EAM (force field) predicts that Co$_{4}$FePt$_{3}$ (I4/mmm) (remark: without LO-TO splitting) has a highest Γ-point phonon frequency of 261 cm-1.
DFT (r2SCAN) predicts that sodium lanthanum titanate (NaLaTi$_{2}$O$_{6}$) (P4/mmm) (remark: doubtful) has a reciprocal of the direction-averaged inverse hole effective mass of 1.174 m_e.
DFT-PBE predicts that Cd$_{6}$Hg$_{2}$MgZnTe$_{10}$ (Pm) has a minimum distance from Te to its nearest neighbors of 2.690 angstrom and a maximum distance from Te to its first-shell neighbors of 2.880 angstrom.
DFT-PBE gives a sheet of Cd2AsCl (remark: doubtful: the k-mesh, or the interpolation on it, may be too coarse; without LO-TO splitting) a highest Γ-point phonon frequency of 201 cm-1.
DFT-PBE predicts that MnCoPd$_{2}$ (Pmmm) (+0.5% uniaxial strain along [001]) has a net magnetization of 1.59 μB per atom.
DFT (r2SCAN) predicts that ScTaFeCo (P4mm) has a net magnetization of 0.28 μB per atom.
rev-vdW-DF2 predicts that PbHfCSe (P3m1) has an atomic volume of 22.5 A^3/atom.
rVV10 predicts that germanium monosulfide (GeS) (Cmcm) has a total-energy difference E − E_Pnma of 45.92 meV atom⁻¹.